Crystal  Space group  Case  Method  Remark  Result
monoclinic HfO2  P2_1/c  P replacing Hf, net spin 1 μB at charge 0 and 0 μB at charge -1  r²SCAN  one charge is never the lowest (negative U); this method missed its lab check  transition level above valence band (0/-1) 2.01 eV; transition level below conduction band (0/-1) 2.58 eV
4H-SiC  -  Pd replacing C, on the 2b site with 4 Si neighbours at a mean 1.88 Å  HSE06  less sure for a partly filled d or f shell; the host's gap may be too narrow  transition level above valence band (+2/+1) 1.66 eV; transition level below conduction band (+2/+1) 1.47 eV; transition level above valence band (+1/0) 2.13 eV; transition level below conduction band (+1/0) 1.01 eV